## Ta8N13 [#6], no spin
r²SCAN results
density: 9.93 g cm⁻³
cohesive energy of the solid: 7.23 eV atom⁻¹
density of states at the Fermi level: 0.075 per eV per atom

## AuCe2O2 [#139]
r²SCAN results
density: 8.39 g cm⁻³
energy above the convex hull of competing phases: 3 meV atom⁻¹
cohesive energy of the solid: 6.12 eV atom⁻¹
density of states at the Fermi level: 0.58 per eV per atom

## GdCl2 (gadolinium dichloride) [#194]
r2SCAN+rVV10 results
density: 4.87 g cm⁻³
energy above the convex hull of competing phases: -15 meV atom⁻¹
cohesive energy of the solid: 4.73 eV atom⁻¹

## Pd3Se8 [#148]
r²SCAN results
density: 6.67 g cm⁻³
energy above the convex hull of competing phases: 32 meV atom⁻¹
cohesive energy of the solid: 3.19 eV atom⁻¹
density of states at the Fermi level: 0.58 per eV per atom

## Bi3In3S8 [R-3m]
r2SCAN+rVV10 results
density: 5.50 g cm⁻³
energy above the convex hull of competing phases: 125 meV atom⁻¹
cohesive energy of the solid: 3.36 eV atom⁻¹
density of states at the Fermi level: 0.22 per eV per atom

## InAsTe3 [#14]
r2SCAN+rVV10 results
density: 5.34 g cm⁻³
energy above the convex hull of competing phases: 129 meV atom⁻¹
cohesive energy of the solid: 2.73 eV atom⁻¹

## SnMgCu2Te4 [#121]
r2SCAN+rVV10 results
density: 5.49 g cm⁻³
energy above the convex hull of competing phases: 28 meV atom⁻¹
cohesive energy of the solid: 3.30 eV atom⁻¹

## PrInO3 [P63cm]
r²SCAN results
density: 6.56 g cm⁻³
energy above the convex hull of competing phases: 13 meV atom⁻¹

## Mn2Co3Ga [Immm]
r²SCAN results
density: 8.62 g cm⁻³
energy above the convex hull of competing phases: 30 meV atom⁻¹
cohesive energy of the solid: 4.10 eV atom⁻¹
density of states at the Fermi level: 0.80 per eV per atom

## In2CdGeN4 [#121]
r²SCAN results
density: 6.82 g cm⁻³
energy above the convex hull of competing phases: 12 meV atom⁻¹
cohesive energy of the solid: 3.69 eV atom⁻¹

## AlZnAg2F7 [#74]
r2SCAN+rVV10 results
density: 5.36 g cm⁻³
energy above the convex hull of competing phases: 2 meV atom⁻¹
cohesive energy of the solid: 4.19 eV atom⁻¹

## manganocolumbite (manganese niobate)
r²SCAN results
density: 5.32 g cm⁻³
energy above the convex hull of competing phases: -58 meV atom⁻¹
cohesive energy of the solid: 6.44 eV atom⁻¹
experimental value: density 5.27 g/cm³ (columbite, X-ray density)